Computed values

crystal  symmetry  method  result
YAu2ZnAl intermetallic  I-4m2  DFT-r2SCAN  plasma frequency ωp 6.36 eV; root-mean-square Fermi velocity 8.02 ×10⁵ m/s; electrical resistivity times electron MFP 10.1 ×10⁻¹⁶ Ω m²; minimum plasma frequency 5.32 eV; largest principal plasma frequency 6.83 eV; electrical resistivity times electron mean free path (ρ·λ) for transport along the best axis 8.78 ×10⁻¹⁶ Ω m²
Co3Ni  P63/mmc  DFT-r2SCAN  perceptual lightness L* 87; CIE 1976 a* coordinate -1; colour coordinate b* 2; C*ab 2